Computed values

1. AgAu3Sb4Te4 (space group Cm): PET-OMat-S (machine-learned potential) (remark: doubtful: it relaxed to a cell whose proportions differ from the given one's by over 8%) polycrystalline transverse sound velocity 1.342 km s⁻¹, Debye temperature derived from elastic moduli 144.4 K
2. ScAgGa (space group Immm): r²SCAN density of electronic states g(E) within roughly 0.2 eV on either side of the Fermi level 0.626 states/eV per atom
3. NiSiO3 (space group C2/c), (001) surface, 7.3 Å film: BEEF-vdW (remark: doubtful: the cells may differ in a second way, such as a distortion that only some of them made, so their differences needn't come from the stated change) ionization potential 6.30 eV
4. beta-TiCu4: HSE06 density of electronic states g(E) within roughly 0.4 eV on either side of the Fermi level 0.308 states/eV per atom